DFT results

With ωB97X-D3(BJ), we obtain for Co(CH₂CHCH₂)(CO)₃ + Si₂H₆ → Co(SiH₃)(CO)₃ + SiH₃CH₂CHCH₂ (silylation, gas phase) a distance between the newly bonded Co and Si atoms in the first product of 2.32 Å, a Mayer bond index for the Co-Si bond formed in the first product of 0.73, a q_Co (Hirshfeld, product 1) of -0.08 e, a distance between the newly bonded Si and C atoms in the second product of 1.88 Å, a Mayer bond order of the new Si-C bond in the second product of 1.03 and a Hirshfeld charge on Si in the second product of 0.31 e.
Calculations on gaseous Co(SiCl3)(CO)3 (name: tricarbonyl(trichlorosilyl)cobalt) with ωB97X-D3(BJ) yield a Co–Si distance of 2.164 Å, a min. Co-C distance (centre to ligand) of 1.771 Å, a longest Co–C distance from the central atom to a ligand of 1.813 Å, a smallest C–Co–C valence angle of 98 deg, a widest C–Co–C angle of 132 deg and a smallest ∠(C–Co–Si) of 90 deg.